Calculated properties

PtRh (space group R-3m, #166) (under biaxial strain of +0.8% in the (0001) plane) was studied in DFT-LDA, where its density of states within about 0.2 eV of the Fermi energy equals 1.661 states/eV per atom and its mean magnitude of the group velocity on the Fermi surface equals 4.317 10⁵ m/s.